Simulation summary

reactant complex of the gas-phase oxidative addition CuCp + HI → CuHCpI, singlet / ωB97X-D3(BJ) / r_I–H (bond cleaved in the reaction): 1.61 angstrom / Mayer bond order for the iodine–hydrogen bond that undergoes cleavage in the reaction: 0.95 / Cu–I distance (bond formed in the reaction): 2.44 angstrom / Mayer bond order of the Cu–I bond formed in the reaction: 0.61 / Cu–H distance (bond formed in the reaction): 3.17 angstrom / Mayer bond order of the Cu–H bond formed in the reaction: 0.00